DFT results

## cubic Cr3Ir (space group Pm-3n)
DFT-LDA results
electronic density of states near the Fermi level (within about 0.4 eV): 1.315 states/eV per atom

## MoO2Cl2 (space group Pmc21)
HISS+SOC results
calculated energy gap: 3.64 eV

## trigonal ZrTa4Nb3N8 (space group P3m1), C substituting for N (site 7 of 8), 4.17% C
HSE06 hybrid DFT results
electronic density of states near the Fermi level (within about 0.4 eV): 0.193 states/eV per atom

## monoclinic Sc3AsTe (space group P2_1/m), (010)-oriented surface, 5.9 Å film
PET-MAD-S 1.6 (machine-learned potential) results
surface energy γ: 1.22 J/m²

## monoclinic Cd2MgZn3O6 (space group Cm)
r2SCAN meta-GGA results
remark: doubtful: it includes the strain energy of another functional's geometry
enthalpy of formation: -1.70 eV per atom

## K3WS4 (space group I-43m), (001) surface, 11.4 Å film
GGA-PBEsol results
electron work function: 3.20 eV

## tetragonal TiNi9Sb2 (space group P4/mmm), neutral Ti-on-Ni antisite defect (site 4 of 4), 48-atom cell
HSE06 hybrid DFT results
electronic density of states near the Fermi level (within about 0.4 eV): 0.447 states/eV per atom

## monoclinic K2PbZrSe4 (space group P2/m), Rb substituting for K (site 1 of 2), 1 in 8
r2SCAN meta-GGA results
a: 7.477 Å
b: 4.139 Å
cell length c: 7.901 Å
mean distance between the dopant and its 6 nearest neighbours: 3.463 Å
ΔV_atom/V_atom: 0.633 %